First-principles data

| compound | symmetry | case | functional | remark | result |
|---|---|---|---|---|---|
| methylated amorphous SiO2 (a model of SiOCH), with 2.8 Si-CH3 and 1.4 OH per nm² | - | reaction O-H* + Mo(PhEt)2 → O-Mo(PhEt)(PhEt·H)* (Mo(PhEt)2 = bis(ethylbenzene)molybdenum), 1.45 nm² cell, gas at 10 Pa | transition-state theory on optB88-vdW//r²SCAN+rVV10 | r2SCAN+rVV10 missed its lab check on sticking probabilities; a lower path may exist; one patch of a glass that a learned potential made; the saddle may be that of another motion; the slab may have a lower form | Arrhenius activation energy of the reaction from the adsorbed state at 250 °C 1.32 eV; log10 of the rate constant from the adsorbed state in s⁻¹ at 250 °C 0.2; decadic logarithm of the reverse reaction rate constant, k in s⁻¹, at 250 °C 3.4; log10 of forward reaction events per site per second at 250 °C, disregarding the reverse reaction -4.6 |
| polar orthorhombic (Pca21) ZrO2 with Sc on 6.25% of the cation sites and Mo on 3.12% of the cation sites | - | stress-free, one quasi-random Zr29Sc2MoO64 cell | r²SCAN+rVV10 | not checked against measurements | average ion-clamped dielectric constant ε_∞ 5.16 |
| diamond cubic Si | Fd-3m | interstitial N, in its lowest form at each charge | DD-r²SCAN | - | ΔV_rel (q = -1, E_F = E_V) 10.3 Å^3; defect relaxation volume in charge state -1 at E_F = E_CBM 13.1 Å^3; biaxial strain coefficient of the defect formation energy ((001) plane, tensile positive), lowest value over all orientations, charge state -1, Fermi energy at the valence-band edge -81 meV/%; max. slope of formation energy vs. (001) biaxial tensile strain across orientational variants of the defect, q = -1, E_F = VBM -80 meV/%; strain sensitivity of the defect formation energy under [110] uniaxial tensile stress, signed minimum over orientations (q = -1, Fermi level at VBM) -102 meV/%; max ∂E_form/∂ε for [110] uniaxial stress, tension positive, maximum taken over orientations, charge state q = -1, ε_F = VBM 25 meV/% |
| the gas-phase dissociative ionization e⁻ + Cu(OH)(Me-amd) → Cu(OH)⁺ + Me-amd + 2 e⁻ | - | Me-amd: N,N'-dimethylacetamidinato | PBE0-D3(BJ)//ωB97X-D3(BJ) | not checked against measurements | thermodynamic threshold (T = 0 K) 11.91 eV |
| Ru(CH3CH)/Ru(10-15) | - | - | rev-vdW-DF2 | - | minimum Ru(ads)-Ru(surf) bond distance 2.47 angstrom; d(C_ads–Ru_surf), shortest 2.11 angstrom; d(H_ads–Ru_surf), shortest 1.86 angstrom; d(Ru–C) in the adsorbate 2.05 angstrom; longest carbon-hydrogen bond length in the adsorbate 1.20 angstrom; C–C bond length in the adsorbate 1.52 angstrom |
| Al3Hf | I4/mmm | interstitial Al, D022 structure | r2SCAN meta-GGA | not checked against measurements | effective defect formation energy in the stoichiometric compound at 300 °C 0.96 eV |
| isolated La⁰–La⁰ atom pair | - | lowest of the calculated electronic states | scalar-relativistic r²SCAN | - | highest occupied molecular orbital energy at a separation of 2.4 Å -2.61 eV; highest occupied molecular orbital energy at a separation of 2.6 Å -2.55 eV |
| reaction C2H4* → 2 CH2* on Si-terminated C49-TiSi2(021) (axes a < c < b) | - | - | harmonic transition-state theory on rev-vdW-DF2 | this method missed its lab check on barriers | log10 of the forward rate constant in s⁻¹ at 200 °C 5.4; log10 of the forward rate constant in s⁻¹ at 300 °C 6.7; log10 of the forward rate constant in s⁻¹ at 400 °C 7.7; log10 of the reverse rate constant in s⁻¹ at 300 °C, per site at unit coverages 5.8; log10 of the probability of reaction per surface impingement from the gas at 300 °C -0.4 |